First-principles data

Task: estimate the r²SCAN result for the (02-1) Cu5Au4Al surface [P-1, No. 2].
Answer: workfunction 4.93 eV

Q: What does r²SCAN give for NdRh2Al10 [Cmcm]?
A: The volume is 16.3 Å3/atom.